With HSE06 hybrid DFT, we obtain for a F antisite on the N site in orthorhombic NH4CsF2 (space group Pnma, No. 62) (remark: further charges may be stable) a transition level (0/2+) above Ev of 4.45 eV and a transition level (0/2+) below Ec of 3.27 eV.